First-principles data

| Crystal | Space group | Functional | Volume-normalized absorption cross section of a small nanosphere in water (400–700 nm) [μm²/μm³] | Volume-normalized absorption cross section of a small nanosphere in water (700–1350 nm) [μm²/μm³] |
|---|---|---|---|---|
| Hf5ZrAl3 | P63/mcm | r2SCAN meta-GGA | 12 | 5.0 |
| Co3Pt | Cmmm | r2SCAN meta-GGA | 12 | 3.8 |
| Zr6CON | P42nm | r2SCAN meta-GGA | 16 | 7.3 |
| DyMn6Ge6 | P6/mmm | r2SCAN meta-GGA | 12 | 4.0 |
| PdSnSe2 | Pmn21 | r2SCAN meta-GGA | 13 | 4.7 |
| LaSc2Zn6 | P6/mmm | r2SCAN meta-GGA | 20 | 5.4 |
| BaCa4Zn2 | Cmmm | r2SCAN meta-GGA | 46 | 6.3 |
| CuSnAs2 | I-42d | r2SCAN meta-GGA | 15 | 13 |
| Ni20AlB14 | Fm-3m | r2SCAN meta-GGA | 20 | 5.7 |
| Nd3NiGa10 | Pmmm | r2SCAN meta-GGA | 11 | 4.1 |
| SnNb6S8 | P-3 | r2SCAN meta-GGA | 13 | 5.0 |
| MgIr6Al5 | Immm | r2SCAN meta-GGA | 16 | 7.4 |
| Ca2MgSbN | P4/mmm | r2SCAN meta-GGA | 4.7 | 2.4 |
| HfCu6Al6 | Immm | r2SCAN meta-GGA | 14 | 4.9 |
| Sc2PtAs | Amm2 | r2SCAN meta-GGA | 11 | 6.2 |
| Hf4BSe5 | C2/m | r2SCAN meta-GGA | 15 | 3.3 |
| Rh2AgSi | P4/mmm | r2SCAN meta-GGA | 17 | 5.8 |
| TiNiRhCu | Pmmm | r2SCAN meta-GGA | 7.5 | 1.7 |
| K2Cu2IrO6 | R-3m | r2SCAN+U | 43 | 12 |
| TaPt5 | Cmmm | r2SCAN meta-GGA | 8.7 | 3.8 |
| Cu5ZnAl2 | I41/amd | r2SCAN meta-GGA | 21 | 1.1 |
| Sc5NbZn4 | P4/mmm | r2SCAN meta-GGA | 17 | 7.7 |
| Sc2Ir | Fd-3m | r2SCAN meta-GGA | 13 | 4.4 |
| Ca2EuAsCl3 | P4/mmm | r2SCAN+rVV10 | 6.5 | 2.0 |